| crystal | symmetry | method | largest persistent d-electron local moment in the paramagnet [Bohr magnetons] | maximum instantaneous local moment of a d shell [Bohr magnetons] | quasiparticle mass enhancement |
|---|---|---|---|---|---|
| RuPtNiAl | F-43m | PBEsol+DMFT | 0.400 | 1.534 | 1.379 |